{"formula": "RbInSb", "sg": "C2/m", "xc": "r²SCAN+rVV10", "calculated bandgap [eV]": 0.3}
{"formula": "triclinic Zn5AlV5O18(CO3)", "sg": "P1", "case": "nonmagnetic calculation", "xc": "r²SCANh", "calculated bandgap [eV]": 3.4}
{"formula": "2H-SiC", "sg": "P63mc", "xc": "GW (G₀W₀@r²SCAN)", "calculated bandgap [eV]": 3.5, "measured": "band gap = 3.3 eV (2H, indirect)"}
{"formula": "triclinic Zr3TiSn4O12", "sg": "P1", "xc": "G0W0 with spin-orbit coupling", "calculated bandgap [eV]": 3.6}
{"formula": "MgTiGe3O9", "sg": "P-1", "xc": "DFT-r2SCAN", "calculated bandgap [eV]": 3.3}
{"formula": "AgZn6AlTe2S6", "sg": "Cm", "xc": "DFT-HSE06", "calculated bandgap [eV]": 2.0}
{"formula": "PbGaSbO4", "sg": "P42/m", "xc": "DFT-HSE06", "calculated bandgap [eV]": 3.0}
{"formula": "Cu24As7S32At", "sg": "P-42m", "xc": "r²SCANh", "calculated bandgap [eV]": 0.7}